First-principles data

We ran LAK on r2SCAN geometries on an H atom (neighbours Zn at 1.70 Å (which has 3 O), Zn at 1.86 Å (4 O); nearest O at 2.51 and 2.54 Å; H at 2.27 Å) with the most spin in its sphere at an O vacancy holding two H (charge +1; as two H on metals; the missing O was bonded to 1 Ga and 2 Zn; nearest metals Ga at 1.9 Å, Zn at 2.0 Å, Zn at 2.2 Å, Zn at 3.2 Å and Ga at 3.3 Å) in amorphous multicomponent oxide with In, Ga and Zn cations in a mole ratio of 1:1:2 (remark: a learned potential made the glass; the structure isn't a minimum in HSE06; this form is never the stable one in HSE06) and found that its ¹H a_iso is 644 MHz, its smallest-magnitude principal value of the ¹H hyperfine tensor is 642 MHz, its intermediate-magnitude principal value of the ¹H hyperfine tensor is 643 MHz and its largest-magnitude principal value of the ¹H hyperfine tensor is 648 MHz. We ran DFT-r2SCAN on an O atom (bonded to 2 In and 1 Ga; 3.09 Å from the defect) at interstitial H (charge +1; as a hydroxyl; nearest metals Ga at 2.4 Å, In at 2.6 Å, In at 2.7 Å, In at 2.9 Å and In at 3.0 Å) in amorphous multicomponent oxide with In, Ga and Zn cations in a mole ratio of 1:2:1 (remark: such values missed their lab check; a learned potential made the glass) and found that its electric quadrupole coupling constant C_Q of the O-17 nucleus is 4.06 MHz and its EFG tensor asymmetry is 0.85. We ran optB88-vdW//r2SCAN+rVV10 on the reaction O-H* + Hf(MeCp)2Me(OMe) → O-Hf(MeCp)2(OMe)* + CH4 (Hf(MeCp)2Me(OMe) = methoxo(methyl)bis(methylcyclopentadienyl)hafnium) at a full inhibitor layer of butylphosphonic acid (bound by BuPO3H2 + OH* → PC4H10O3* + H2O; 3.3 per nm²) on amorphous HfO2 with 6.7×10¹⁴ OH/cm² (1.19 nm² supercell) (remark: not checked against measurements; a spectator ligand has slipped on or left its metal; one patch of a glass that a learned potential made) and found that its energy change of reaction from isolated reactants to adsorbed products is -0.05 eV. When N on O's site in a stack of orthorhombic Hf0.5Zr0.5O2 between W(001) electrodes with 6.0 more O per nm² (interface 1, first electrode layer from the oxide, 1 tungsten and 2 zirconium neighbours, N = 7.5×10¹³ cm⁻²) is calculated with DFT-HSE06 (remark: one site in one model; the defect moves or rebonds away from this site; includes another atom's leaving its site; includes a wider rearrangement of the stack; only its sign was checked against measurements), the shift in electron barrier height (positive if the EWF increases) is -0.16 eV. We ran HSE06 on r2SCAN geometries on a Ga atom (bonded to 4 O; 3.60 Å from the defect) at an O vacancy (charge +2; the missing O was bonded to 1 Ga and 2 Zn; nearest metals Zn at 2.3 Å, Zn at 3.0 Å, Ga at 3.4 Å, Zn at 3.5 Å and Ga at 3.6 Å) in amorphous InGaZnO4 (remark: such values missed their lab check; a learned potential made the glass; includes a lasting rearrangement of the glass) and found that its ⁷¹Ga quadrupole coupling C_Q (eQV_zz/h) is 13.8 MHz. We ran RPBE//r2SCAN+rVV10 on the reaction Sn(CH3)* + F* + Al(CH3)3(g) → Sn(CH3)2* + AlF(CH3)2(g) at a top Sn atom (originally bonded to 5 O and 1 F) on fluorinated rutile SnO2(110) surface with F coverage of 9.3 nm⁻² (1.29 nm² surface cell) (remark: not checked against measurements; a state may be metastable; sensitive to the slab's thickness) and found that its ΔE_rxn for the ligand-uptake step is 0.03 eV. When an O atom (bonded to 4 In; 2.73 Å from the defect) at an O vacancy holding one H (charge -1; as H on metal; the missing O was bonded to 3 In and 1 Zn; nearest metals Zn at 1.8 Å, In at 2.2 Å, In at 2.7 Å, In at 2.8 Å and In at 3.4 Å) in amorphous In-Ga-Zn oxide (In:Ga:Zn = 2:1:1) is calculated with LAK on r2SCAN geometries (remark: such values missed their lab check; a learned potential made the glass; it may ionize in a larger cell; metals trap two of the electrons, and in HSE06 such forms are almost never as stable as charge +1), the electric quadrupole coupling constant C_Q of the O-17 nucleus is 3.99 MHz. When a Ga atom (bonded to 4 O at 1.77 to 1.88 Å) (the lower in coupling of 2 such) in Ga-Zn-O in the amorphous phase (Ga:Zn at. ratio 5:1) (defect-free quenched configuration #2) is calculated with DFT-r2SCAN (remark: such values missed their lab check; a learned potential made the glass; the sign means little, as η is near 1), the ⁷¹Ga quadrupole coupling C_Q (eQV_zz/h) is -24.7 MHz and the EFG tensor asymmetry is 0.97. We ran DFT-r2SCAN on an O atom (bonded to 4 In; 3.69 Å from the defect) at an O vacancy holding two H (charge +2; as one H on metal and a hydroxyl; the missing O was bonded to 4 In; nearest metals In at 1.9 Å, In at 2.2 Å, In at 2.3 Å, In at 2.5 Å and In at 3.7 Å) in amorphous In2O3 (remark: such values missed their lab check; a learned potential made the glass) and found that its electric quadrupole coupling constant C_Q of the O-17 nucleus is 2.38 MHz and its EFG tensor asymmetry is 0.50. We ran rev-vdW-DF2//r2SCAN+rVV10 on the reaction Si-H* + B2H6 → Si-B2H5* + H2 (ligand exchange on a hydrogen-ended surface) on H-terminated Si(100)-(2×1) with one H per dimer atom (1.18 nm² surface cell) (remark: not checked against measurements) and found that its E_ads of the unreacted molecule (negative = bound) is -0.20 eV. When the reaction [C3H7O]* + Ru(EtCp)2 → EtCp* + [C3H7O]Ru(EtCp) (Ru(EtCp)2 = bis(ethylcyclopentadienyl)ruthenium) at a full inhibitor layer of isopropanol (bound by iPrOH → C3H7O* + ½ H2; 5.0 per nm²), less one molecule per cell, on clean TiN(100) (surface cell area 1.78 nm², p = 10 Pa) is calculated with transition-state theory on optB88-vdW//r2SCAN+rVV10 (remark: not checked against measurements; from a constrained structure, not a true saddle; the final products' energy is unknown; with estimated vibrations), the common logarithm of the net per-site reaction rate in s⁻¹ at 150 °C, competition from other reactions ignored is -59.6, the common logarithm of the net per-site reaction rate in s⁻¹ at 250 °C, competition from other reactions ignored is -48.4 and the common logarithm of the net per-site reaction rate in s⁻¹ at 350 °C, competition from other reactions ignored is -40.8. We ran r2SCAN+rVV10 on a freestanding (010)-oriented ZrO2 thin film 6 cation layers thick, cut from the ferroelectric orthorhombic Pca2_1 phase (bulk P along [001], NH-substituted surfaces (1 O replaced per 27 Å² on each)) (remark: not checked against measurements; sensitive to the arrangement of H) and found that its unsigned vacuum potential jump ΔV_vac between opposite faces is 0.00 eV and its ionisation energy change ΔIE from the bare film (bulk band-edge reference, two-face average) is -0.84 eV.